Al1 Ir2 Ti1 in No. 225
functional: HSE06 hybrid DFT
volume: 14 Å³ per atom

PtAu5 in P2/m
functional: DFT (PBEsol)
formation energy: 0.0 eV per atom

Mg1 Pb4 Se1 Te4 in No. 139, on the lattice of Pb4CdSeTe4
functional: HSE06 hybrid DFT
calculated band gap: 1.4 eV

Al1 Cs1 Te2 in No. 71, at 2 GPa
functional: MACE-MPA-0 (machine-learned potential)
volume: 37 Å³ per atom